First-principles data

With rev-vdW-DF2, we obtain for adsorbed HCOOH on Mo(321) with preadsorbed CO at 9.0 per nm² (in-plane cell area 1.11 nm²) (remark: the surface itself rearranges; the layer has a lower arrangement that the search missed; the search may have missed a lower arrangement of the layer) a closest O(ads)–Mo(surf) contact of 2.14 angstrom, a d_max(O-C) within the adsorbate of 1.28 angstrom, a d(C–H) in the adsorbate of 1.10 angstrom and a d(O–H) in the adsorbate of 1.05 angstrom.